Calculated properties

AuCl2 in Cmce; vdW-DF3-opt2; calculated bandgap energy 0.00 eV